The (11-20) surface plane of MgInVCl6 [No. 149] (film thickness 12.6 Å) was studied in optB88-vdW, where its magnetic moment equals 0.22 Bohr magnetons per atom.